First-principles data

formula; space group; functional; max. long-lived d moment (PM state) [Bohr magnetons]; max. instantaneous d moment [Bohr magnetons]
V₃Mn₂Fe; P4/mmm; PBEsol+DMFT; 0.904; 2.019